Formula	Symmetry	System	Functional	Result
SrLa2HfO6	P21/c	+2.4% [001]/[010] shear strain	WC	calculated band gap 4.38 eV
MgZn4CuO6	P3m1	-	MACE-MPA-0 (machine-learned potential)	lowest optical phonon at the zone centre (negative if imaginary) 44.74 cm⁻¹